First-principles data

[r2SCAN with semicore states] non-crystalline In-Zn oxide of metal composition In:Zn = 2:1, In atom (bonded to 5 O at 2.05 to 2.25 Å), defect-free, quenched sample 7 (remark: such values missed their lab check, which had only other elements; a learned potential made the glass): QCC C_Q for In-115 = -205 MHz
[LAK on r2SCAN geometries] non-crystalline In-Ga oxide of metal composition In:Ga = 2:1, In atom (bonded to 5 O; 3.90 Å from the defect) at an O vacancy (charge 0; the missing O was bonded to 2 In and 1 Ga; nearest metals In at 1.7 Å, Ga at 1.9 Å, In at 2.4 Å, In at 3.4 Å and In at 3.4 Å) (remark: such values missed their lab check, which had only other elements; a learned potential made the glass; it may ionize in a larger cell): QCC C_Q for In-115 = 357 MHz
[LAK on r2SCAN geometries] amorphous In-Ga-Zn oxide (In:Ga:Zn = 1:4:1), In atom (bonded to 5 O; 2.31 Å from the defect) at an O vacancy (charge +2; the missing O was bonded to 2 In and 1 Ga; nearest metals In at 2.3 Å, Ga at 2.7 Å, In at 2.8 Å, Ga at 3.1 Å and Ga at 3.3 Å) (remark: such values missed their lab check, which had only other elements; a learned potential made the glass): QCC C_Q for In-115 = -244 MHz
[LAK on r2SCAN geometries] amorphous In-Ga-Zn oxide (In:Ga:Zn = 4:1:1), In atom (bonded to 6 O; to 5 O without the defect; 2.72 Å from the defect) at interstitial H (charge -1; as a hydroxyl; nearest metals Zn at 2.4 Å, In at 2.6 Å, In at 2.7 Å, In at 3.0 Å and In at 3.3 Å) (remark: such values missed their lab check, which had only other elements; a learned potential made the glass; metals trap two of the electrons, and in HSE06 such forms are almost never as stable as charge +1; includes a lasting rearrangement of the glass): QCC C_Q for In-115 = -113 MHz
[LAK on r2SCAN geometries] In-Ga-Zn oxide (amorphous, 3:1:1 metal atomic ratio), In atom (neighbours O at 2.10, 2.11, 2.14 and 2.20 Å; H at 1.83 Å; nearest metal In at 3.18 Å; 1.83 Å from the defect) at an O vacancy holding one H (charge +1; as H on metal; the missing O was bonded to 3 In and 1 Zn; nearest metals In at 2.1 Å, In at 2.2 Å, Zn at 2.2 Å, In at 2.4 Å and Ga at 2.9 Å) (remark: such values missed their lab check, which had only other elements; a learned potential made the glass; the sign means little, as η is near 1): QCC C_Q for In-115 = 190 MHz, quadrupolar asymmetry parameter η_Q = 0.98
[HSE06 on r2SCAN geometries] non-crystalline In-Ga oxide of metal composition In:Ga = 3:1, In atom (bonded to 6 O; 3.48 Å from the defect) at an O vacancy holding one H (charge -1; as H on metal; the missing O was bonded to 2 In and 2 Ga; nearest metals Ga at 1.8 Å, In at 2.3 Å, In at 2.6 Å, Ga at 3.4 Å and Ga at 3.5 Å) (remark: such values missed their lab check, which had only other elements; a learned potential made the glass; the structure isn't a minimum in HSE06; it may ionize in a larger cell; metals trap two of the electrons, and in HSE06 such forms are almost never as stable as charge +1; includes a lasting rearrangement of the glass): QCC C_Q for In-115 = 72 MHz
[r²SCAN] In-Ga-Zn oxide (amorphous, 3:1:2 metal atomic ratio), In atom (with a share of the trapped electrons; neighbours O at 2.15, 2.16, 2.22 and 2.22 Å; nearest metal In at 2.73 Å; 2.15 Å from the defect) at an O vacancy holding one H (charge -1; as H on metal; the missing O was bonded to 3 In and 1 Ga; nearest metals In at 2.0 Å, Ga at 2.1 Å, In at 2.2 Å, In at 2.2 Å and Zn at 3.3 Å) (remark: such values missed their lab check, which had only other elements; a learned potential made the glass; it may ionize in a larger cell; metals trap two of the electrons, and in HSE06 such forms are almost never as stable as charge +1): QCC C_Q for In-115 = -248 MHz, quadrupolar asymmetry parameter η_Q = 0.57
[LAK on r2SCAN geometries] In-Ga-Zn oxide (amorphous, 10:1:1 metal atomic ratio), In atom (with a share of the trapped electrons; neighbours O at 2.13, 2.19, 2.30, 2.35 and 2.58 Å; nearest metal In at 3.20 Å; 2.01 Å from the defect) at an O vacancy (charge 0; the missing O was bonded to 4 In; nearest metals In at 1.8 Å, In at 2.0 Å, In at 2.4 Å, In at 2.7 Å and In at 3.9 Å) (remark: such values missed their lab check, which had only other elements; a learned potential made the glass): QCC C_Q for In-115 = 143 MHz, quadrupolar asymmetry parameter η_Q = 0.34
[LAK on r2SCAN geometries] amorphous In-Ga-Zn oxide (In:Ga:Zn = 1:3:6), In atom (bonded to 5 O; 3.17 Å from the defect) at an O vacancy holding two H (charge +2; as one H on metal and a hydroxyl; the missing O was bonded to 3 In and 1 Zn; nearest metals In at 2.2 Å, In at 2.4 Å, Zn at 2.5 Å, In at 3.1 Å and In at 3.2 Å) (remark: such values missed their lab check, which had only other elements; a learned potential made the glass): QCC C_Q for In-115 = -130 MHz
[r²SCAN] amorphous In-Ga-Zn oxide (In:Ga:Zn = 2:1:2), In atom (with a share of the trapped electrons; neighbours O at 2.16, 2.22 and 2.25 Å; H at 2.29 Å; nearest metal Zn at 2.95 Å; 1.82 Å from the defect) at an O vacancy holding one H (charge -1; as H on metal; the missing O was bonded to 3 In and 1 Zn; nearest metals In at 1.8 Å, In at 2.2 Å, Zn at 2.2 Å, In at 2.3 Å and Zn at 3.7 Å) (remark: such values missed their lab check, which had only other elements; a learned potential made the glass; it may ionize in a larger cell; metals trap two of the electrons, and in HSE06 such forms are almost never as stable as charge +1): QCC C_Q for In-115 = -232 MHz, quadrupolar asymmetry parameter η_Q = 0.19
[HSE06 on r2SCAN geometries] amorphous InGaZnO4 (cooled at 270 K/ps), In atom (bonded to 5 O; 3.77 Å from the defect) at an O vacancy with one H 2.3 Å away (charge -1; as H on metal; the missing O was bonded to 2 In and 2 Zn; the metals nearest to the vacant site are Zn at 1.6 Å, In at 1.8 Å, Zn at 1.9 Å, In at 2.3 Å and Ga at 3.4 Å) (remark: such values missed their lab check, which had only other elements; a learned potential made the glass; it may ionize in a larger cell; metals trap two of the electrons, and in HSE06 such forms are almost never as stable as charge +1; the sign means little, as η is near 1): QCC C_Q for In-115 = -280 MHz
[LAK on r2SCAN geometries] amorphous In-Ga oxide (In:Ga = 1:2), In atom (bonded to 5 O at 2.06 to 2.29 Å), defect-free, quenched sample 5 (remark: such values missed their lab check, which had only other elements; a learned potential made the glass): QCC C_Q for In-115 = -253 MHz
[LAK on r2SCAN geometries] amorphous In-Ga-Zn oxide (In:Ga:Zn = 3:2:1), In atom (neighbours O at 2.05, 2.11, 2.11, 2.13 and 2.28 Å; nearest metal Ga at 2.84 Å; 2.27 Å from the defect) at an O vacancy (charge +2; the missing O was bonded to 1 In, 2 Ga and 1 Zn; nearest metals In at 2.3 Å, Ga at 2.3 Å, Ga at 2.4 Å, Zn at 2.9 Å and Ga at 3.0 Å) (remark: such values missed their lab check, which had only other elements; a learned potential made the glass): QCC C_Q for In-115 = 282 MHz, quadrupolar asymmetry parameter η_Q = 0.36
[LAK on r2SCAN geometries] In-Ga-Zn oxide (amorphous, 5:1:3 metal atomic ratio), In atom (bonded to 5 O; 3.36 Å from the defect) at an O vacancy with one H 2.5 Å away (charge -1; as H on metal; the missing O was bonded to 3 In and 1 Zn; the metals nearest to the vacant site are In at 1.6 Å, In at 1.8 Å, Zn at 2.7 Å, In at 2.7 Å and In at 3.3 Å) (remark: such values missed their lab check, which had only other elements; a learned potential made the glass; metals trap two of the electrons, and in HSE06 such forms are almost never as stable as charge +1): QCC C_Q for In-115 = -181 MHz
[LAK on r2SCAN geometries] non-crystalline In-Ga oxide of metal composition In:Ga = 1:1, In atom (neighbours O at 2.12, 2.15, 2.20 and 2.23 Å; H at 1.85 Å; nearest metal In at 3.30 Å; 1.85 Å from the defect) at an O vacancy holding one H (charge +1; as H on metal; the missing O was bonded to 2 In and 2 Ga; nearest metals Ga at 2.1 Å, In at 2.2 Å, Ga at 2.4 Å, In at 2.9 Å and In at 3.4 Å) (remark: such values missed their lab check, which had only other elements; a learned potential made the glass; the structure isn't a minimum in HSE06): QCC C_Q for In-115 = 209 MHz, quadrupolar asymmetry parameter η_Q = 0.50
[HSE06 on r2SCAN geometries] amorphous In-Zn oxide (In:Zn = 1:2), In atom (bonded to 6 O; 3.57 Å from the defect) at an O vacancy holding two H (charge +2; as one H on metal and a hydroxyl; the missing O was bonded to 2 In and 2 Zn; nearest metals Zn at 1.9 Å, In at 2.4 Å, Zn at 2.7 Å, In at 2.7 Å and Zn at 3.1 Å) (remark: such values missed their lab check, which had only other elements; a learned potential made the glass; the sign means little, as η is near 1): QCC C_Q for In-115 = -169 MHz
[LAK on r2SCAN geometries] amorphous In-Ga-Zn oxide (In:Ga:Zn = 1:2:1), In atom (bonded to 6 O at 2.16 to 2.50 Å), defect-free, quenched sample 7 (remark: such values missed their lab check, which had only other elements; a learned potential made the glass): QCC C_Q for In-115 = 122 MHz
[LAK on r2SCAN geometries] non-crystalline In-Zn oxide of metal composition In:Zn = 1:1, In atom (bonded to 5 O at 2.10 to 2.22 Å) (the higher in coupling of 2 such), defect-free, quenched sample 7 (remark: such values missed their lab check, which had only other elements; a learned potential made the glass): QCC C_Q for In-115 = 226 MHz
[LAK on r2SCAN geometries] glassy In2O3, In atom (bonded to 5 O at 2.05 to 2.16 Å), defect-free, quenched sample 6 (remark: such values missed their lab check, which had only other elements; a learned potential made the glass): QCC C_Q for In-115 = -126 MHz
[LAK on r2SCAN geometries] amorphous In-Ga-Zn oxide (In:Ga:Zn = 5:1:6), In atom (bonded to 5 O at 2.07 to 2.24 Å), defect-free, quenched sample 6 (remark: such values missed their lab check, which had only other elements; a learned potential made the glass): QCC C_Q for In-115 = -150 MHz
[r2SCAN with semicore states] non-crystalline In-Zn oxide of metal composition In:Zn = 5:1, In atom (bonded to 6 O at 2.11 to 2.38 Å), defect-free, quenched sample 5 (remark: such values missed their lab check, which had only other elements; a learned potential made the glass): QCC C_Q for In-115 = 177 MHz
[LAK on r2SCAN geometries] non-crystalline In-Ga oxide of metal composition In:Ga = 1:5, In atom (bonded to 5 O; to 6 O without the defect; 2.28 Å from the defect) at an O vacancy (charge +2; the missing O was bonded to 1 In and 2 Ga; nearest metals In at 2.3 Å, Ga at 2.5 Å, Ga at 2.9 Å, Ga at 3.1 Å and Ga at 3.3 Å) (remark: such values missed their lab check, which had only other elements; a learned potential made the glass; includes a lasting rearrangement of the glass): QCC C_Q for In-115 = -189 MHz
[r²SCAN] amorphous In-Ga-Zn oxide (In:Ga:Zn = 2:1:1), In atom (bonded to 5 O; to 4 O without the defect; 3.86 Å from the defect) at an O vacancy holding one H (charge +1; as H on metal; the missing O was bonded to 3 In; nearest metals In at 1.9 Å, In at 2.1 Å, In at 2.3 Å, In at 3.1 Å and Ga at 3.3 Å) (remark: such values missed their lab check, which had only other elements; a learned potential made the glass): QCC C_Q for In-115 = 139 MHz, quadrupolar asymmetry parameter η_Q = 0.56
[HSE06 on r2SCAN geometries] amorphous In-Ga-Zn oxide (In:Ga:Zn = 2:1:3), In atom (bonded to 6 O; to 5 O without the defect; 3.89 Å from the defect) at interstitial H (charge +1; as a hydroxyl; nearest metals Zn at 2.5 Å, Zn at 2.5 Å, Zn at 2.6 Å, In at 2.7 Å and In at 3.2 Å) (remark: such values missed their lab check, which had only other elements; a learned potential made the glass; includes a lasting rearrangement of the glass): QCC C_Q for In-115 = 98 MHz
[r²SCAN] non-crystalline In-Zn oxide of metal composition In:Zn = 1:3, In atom (bonded to 6 O; 3.52 Å from the defect) at interstitial H (charge -1; as H on metal; nearest metals Zn at 1.6 Å, In at 1.9 Å, Zn at 2.7 Å, Zn at 3.0 Å and Zn at 3.1 Å) (remark: such values missed their lab check, which had only other elements; a learned potential made the glass; usually not the lowest form at this charge; the sign means little, as η is near 1): QCC C_Q for In-115 = -338 MHz, quadrupolar asymmetry parameter η_Q = 0.96
[HSE06 on r2SCAN geometries] amorphous In-Zn oxide (In:Zn = 1:5), In atom (bonded to 5 O; 3.32 Å from the defect) at an O vacancy (charge 0; the missing O was bonded to 4 Zn; nearest metals Zn at 1.6 Å, Zn at 1.8 Å, Zn at 1.8 Å, Zn at 2.2 Å and Zn at 2.7 Å) (remark: such values missed their lab check, which had only other elements; a learned potential made the glass; it may ionize in a larger cell; the sign means little, as η is near 1): QCC C_Q for In-115 = -156 MHz
[LAK on r2SCAN geometries] In-Ga-Zn oxide (amorphous, 2:3:1 metal atomic ratio), In atom (bonded to 6 O; 3.90 Å from the defect) at an O vacancy holding one H (charge -1; as H on metal; the missing O was bonded to 2 In, 1 Ga and 1 Zn; nearest metals In at 1.7 Å, Zn at 2.2 Å, Ga at 2.3 Å, In at 3.1 Å and Ga at 3.4 Å) (remark: such values missed their lab check, which had only other elements; a learned potential made the glass; it may ionize in a larger cell; metals trap two of the electrons, and in HSE06 such forms are almost never as stable as charge +1; the sign means little, as η is near 1): QCC C_Q for In-115 = 95 MHz